* LuYO3 in P3m1, trigonal, uniaxial [0001] strain of +1.6%: MACE-MPA-0 (machine-learned potential) mean atomic volume 13.4 Å3/atom
* Ba2NdNbO6 in C2/m: PBE largest local magnetic moment (spin contribution) 2.922 μB
* HfZrO4 in P-4m2, +1% uniaxial strain along [001]: PBE a 3.602 Å, length of lattice vector c 5.307 Å, ρ 8.047 g/cm^3, mean NN distance 2.068 Å, shortest Hf–X distance (X in the first shell) 2.062 Å, maximum distance from Hf to its first-shell neighbors 2.062 Å
* Ge2SbAlTe5 in P3m1, trigonal: rev-vdW-DF2 formation enthalpy -0.18 eV per atom
* TaInSe4 in P2/m, monoclinic: PBEsol (remark: doubtful: it includes the strain energy of another functional's geometry) formation enthalpy -0.53 eV per atom
* VTi2S4Se2 in P3m1, trigonal, (0001) in-plane biaxial strain of -3%: LDA calculated bandgap energy 0.00 eV
* HfCdRb2Se4 in P-6m2, hexagonal, (0001) in-plane biaxial strain of +0.75%: PBE a 4.758 Å, length of lattice vector c 14.79 Å, ρ 4.452 g/cm^3, mean NN distance 2.787 Å, shortest Se–X distance (X in the first shell) 2.528 Å, maximum distance from Se to its first-shell neighbors 2.747 Å
* CsCl-type RuTi, (001) in-plane biaxial strain of -0.8%: r2SCAN DOS within ~0.2 eV of EF 0.225 states/eV per atom, avg. Fermi velocity vF 7.550 10⁵ m/s, strain-induced change in total energy 3.485 meV atom⁻¹, avg. in-plane stress (+ = tension) -4.189 GPa
* Nb5GdK2O15 in Cmmm, orthorhombic: PBE+U magnetization M 0.30 μB per atom
* Ga2Sc2P2SbAs in Pmm2, orthorhombic: PBE ρ 3.835 g/cm^3, mean NN distance 2.510 Å, a 4.042 Å, b 4.242 Å, length of lattice vector c 12.32 Å, avg. NN distance at the Sc site (4 neighbors) 2.656 Å
* InB2N3 in Cmc21: r2SCAN mean atomic volume 8.3 Å3/atom
* WS3 in P-421m, tetragonal: LDA formation enthalpy -0.13 eV per atom